Calculations on a (11-20)-oriented surface of hexagonal HCoOCl [P63mc] (thickness t = 8.2 Å) with HISS yield a calculated Eg of 5.6 eV. Calculations on monoclinic GaAlSbAs [Cm] with GW (G₀W₀@r2SCAN) yield a calculated Eg of 1.1 eV. With HISS, we obtain for CsFe2Se3 [Cmcm] a calculated Eg of 0.0 eV. With r2SCAN+SOC, we obtain for rhombohedral CoPt2Al4 [R-3m] a calculated Eg of 0.0 eV. Calculations on rhombohedral CaCu3SiGe3O12 [R-3] with LDA yield a calculated Eg of 0.7 eV. With HSE06, we obtain for the (100) surface of Sr2In2O5 [C2/m] (9.6 Å film) a calculated Eg of 2.6 eV. Calculations on RbK2NbO4 [I-42m] with HISS yield a calculated Eg of 5.9 eV. Calculations on GaAl2B2P3N2 [Imm2] with LDA yield a calculated Eg of 0.0 eV. With HISS, we obtain for the (110) surface of Pb3SnSe4 [P4/mmm] (6.1 Å film) a calculated Eg of 1.9 eV. With HSE06+D3(BJ), we obtain for monoclinic Hf2ZrSn2S10 [Cm] a calculated Eg of 1.3 eV. With r2SCAN+rVV10, we obtain for a 2D slab of monoclinic HfVSnS6 [Cm] (1 ML) a calculated Eg of 0.3 eV. Calculations on trigonal BaSr2Cd6N6 [P-31m] with HSE06 yield a calculated Eg of 0.5 eV. With r2SCAN, we obtain for Ni9PbGe2 [P-3m1] a calculated Eg of 0.0 eV. Calculations on a (0001)-oriented surface of trigonal Pt2NiCu9 [P-3m1] (thickness t = 6.3 Å) with LDA yield a calculated Eg of 0.0 eV. Calculations on a (11-20)-oriented surface of hexagonal BaPdAs [P-6m2] (thickness t = 8.6 Å) with HSE06 yield a calculated Eg of 0.0 eV. Calculations on monoclinic SrGaNbO5 [C2/c] with DD-RSH-CAM yield a calculated Eg of 5.9 eV. Calculations on a (11-20)-oriented surface of hexagonal Ti4AlSnC2 [P-6m2] (thickness t = 6.2 Å) with PBEsol yield a calculated Eg of 0.0 eV. Calculations on hexagonal Hf6PtSe2 [P-62m] with HISS yield a calculated Eg of 0.0 eV. With HSE06, we obtain for a (1 0 0)-oriented surface of orthorhombic Si3C2Ge [Pmn21] (thickness t = 9.3 Å) a calculated Eg of 0.7 eV. Calculations on a (1 0 0)-oriented surface of tetragonal SrLaNiO4 [I4mm] (thickness t = 3.8 Å) with HSE06 yield a calculated Eg of 1.2 eV. Calculations on the (001) surface of Zr2O [P42/mnm] (4.9 Å film) with HSE06 yield a calculated Eg of 0.0 eV. Calculations on monoclinic CuAgZnSnS4 [P21] with HSE06 yield a calculated Eg of 0.9 eV. Measurements on CuAgZnSnS4 (phase not stated) find a band gap of 1.4 eV. Calculations on a (1 0 1)-oriented surface of tetragonal Zr4GeSi [P4/mcc] (thickness t = 8.3 Å) with HSE06 yield a calculated Eg of 0.0 eV. Calculations on tetragonal ThZn4 [I4/mmm] with PBEsol yield a calculated Eg of 0.0 eV. Calculations on Zr5Sc3Pb8 [Cm] with HSE06 yield a calculated Eg of 0.0 eV. Calculations on a (11-20)-oriented surface of hexagonal CsRbLa2O4 [P-6m2] (thickness t = 7.4 Å) with HSE06 yield a calculated Eg of 2.7 eV. With vdW-DF3-opt2, we obtain for KHBr2 [I4/mcm] a calculated Eg of 4.4 eV. Calculations on the (010) surface of LaPdCuSn2 [P21/m] (6.7 Å film) with HSE06 yield a calculated Eg of 0.0 eV. Calculations on Pu2SbP [P4/mmm] with HSE12s yield a calculated Eg of 0.0 eV. Calculations on a (1 1 0)-oriented surface of monoclinic Sb3Te2Se2 [C2/m] (thickness t = 12.2 Å) with HISS yield a calculated Eg of 0.0 eV. With HSE12, we obtain for a (0 1 0)-oriented surface of monoclinic Y2ScAlO6 [P21/c] (thickness t = 5.5 Å) a calculated Eg of 5.0 eV. Calculations on a (100) film of CrP2 (about 7 Å thick) with BEEF-vdW yield a calculated Eg of 0.0 eV.